DFT results

formula; space group; functional; result
Magnéli phase O9V5; -; r²SCAN+U; V–O nearest-neighbor distance 1.72 Å
Li3SrMnN3; R-3; DFT-r2SCAN; "Mn–N nearest-neighbor distance 1.76 Å; Li–N nearest-neighbor distance 2.06 Å; Sr–N nearest-neighbor distance 2.62 Å"
AsCrFeO3Sr2; No. 129; DFT-r2SCAN; "Cr–O nearest-neighbor distance 1.88 Å; Fe–As nearest-neighbor distance 2.44 Å; Sr–O nearest-neighbor distance 2.44 Å"
Ba2O9SrTi3; No. 35; DFT-r2SCAN; "Ti–O nearest-neighbor distance 1.84 Å; Sr–O nearest-neighbor distance 2.71 Å; Ba–O nearest-neighbor distance 2.78 Å"
Cu2Ga2Te3Se; C2; r²SCAN+rVV10; "Cu–Se nearest-neighbor distance 2.41 Å; Ga–Se nearest-neighbor distance 2.46 Å; Cu–Te nearest-neighbor distance 2.55 Å"
GaAl3O6; P-1; DFT-r2SCAN; "Al–O nearest-neighbor distance 1.75 Å; Ga–O nearest-neighbor distance 1.82 Å"
CsI3Mg; No. 194; r²SCAN+rVV10; "Mg–I nearest-neighbor distance 2.91 Å; Cs–I nearest-neighbor distance 4.08 Å"
N6Zn; No. 5; DFT-r2SCAN; "nearest-neighbour spacing d(N–N) 1.13 Å; Zn–N nearest-neighbor distance 1.97 Å"
Ba4Cl2N4W; No. 11; r²SCAN+rVV10; "W–N nearest-neighbor distance 1.86 Å; Ba–N nearest-neighbor distance 2.62 Å; Ba–Cl nearest-neighbor distance 3.09 Å"
swedenborgite (Be4NaO7Sb); -; DFT-r2SCAN; "Be–O nearest-neighbor distance 1.63 Å; Sb–O nearest-neighbor distance 1.98 Å; Na–O nearest-neighbor distance 2.71 Å"
AlCuHg2Te4; No. 31; r²SCAN+rVV10; "Cu–Te nearest-neighbor distance 2.55 Å; Al–Te nearest-neighbor distance 2.62 Å; Hg–Te nearest-neighbor distance 2.82 Å"
Fe4O5; No. 63; r²SCAN+U; Fe–O nearest-neighbor distance 2.01 Å
AsSc4Te3; No. 65; DFT-r2SCAN; "Sc–As nearest-neighbor distance 2.66 Å; Sc–Te nearest-neighbor distance 2.90 Å"
Ba2NbO6Rh; No. 225; DFT-r2SCAN; "Nb–O nearest-neighbor distance 1.99 Å; Rh–O nearest-neighbor distance 2.06 Å; Ba–O nearest-neighbor distance 2.86 Å"
orthorhombic BiCrO3; -; r²SCAN+U; "Cr–O nearest-neighbor distance 2.00 Å; Bi–O nearest-neighbor distance 2.30 Å"
As2K2Si; No. 72; r²SCAN+rVV10; "Si–As nearest-neighbor distance 2.38 Å; K–As nearest-neighbor distance 3.37 Å"
NbO10V3; No. 115; r²SCAN+rVV10; "V–O nearest-neighbor distance 1.59 Å; Nb–O nearest-neighbor distance 1.84 Å"
AgAuBaSe4Sn; No. 5; r²SCAN+rVV10; "Au–Se nearest-neighbor distance 2.46 Å; Sn–Se nearest-neighbor distance 2.53 Å; Ag–Se nearest-neighbor distance 2.56 Å; Ba–Se nearest-neighbor distance 3.38 Å"
BiS3Sc; No. 161; DFT-r2SCAN; "Sc–S nearest-neighbor distance 2.56 Å; Bi–S nearest-neighbor distance 2.78 Å"
AsBiOSr4; No. 107; r²SCAN+rVV10; "Sr–O nearest-neighbor distance 2.46 Å; Sr–As nearest-neighbor distance 3.11 Å; Sr–Bi nearest-neighbor distance 3.39 Å"
As2Ge2Se5; No. 164; r²SCAN+rVV10; "As–Se nearest-neighbor distance 2.63 Å; Ge–Se nearest-neighbor distance 2.75 Å"
B2C2Er; No. 127; DFT-r2SCAN; "B–C nearest-neighbor distance 1.51 Å; Er–C nearest-neighbor distance 2.65 Å"
Cr3H6KO14S2; No. 166; r²SCAN+U; "H–O nearest-neighbor distance 0.97 Å; S–O nearest-neighbor distance 1.46 Å; Cr–O nearest-neighbor distance 1.97 Å; K–O nearest-neighbor distance 2.83 Å"
BaNO2Ta; No. 123; DFT-r2SCAN; "Ta–N nearest-neighbor distance 2.05 Å; Ta–O nearest-neighbor distance 2.05 Å; Ba–N nearest-neighbor distance 2.90 Å"